First-principles data

Within RPBE, Co3PdGeSi3 (R3) is found to have a theoretical band-gap energy of 0.0 eV.